Simulation summary

* Cd2SnO4 in #55: HSE06 theoretical least direct gap 2.09 eV, theoretical band gap with spin-orbit coupling 2.05 eV, theoretical least direct gap with spin-orbit coupling 2.09 eV
* AlPO4 in C2: HSE06 theoretical least direct gap 7.48 eV, theoretical band gap with spin-orbit coupling 7.43 eV; vs experiment: AlPO4 (phase not stated): optical gap 8.1 eV
* Ca3Cd2O5 in #12: HSE06 theoretical least direct gap 3.43 eV, theoretical band gap with spin-orbit coupling 3.10 eV
* RbMgZnBr5 in C2/c: HSE06 theoretical least direct gap 4.73 eV, theoretical band gap with spin-orbit coupling 4.58 eV, theoretical least direct gap with spin-orbit coupling 4.58 eV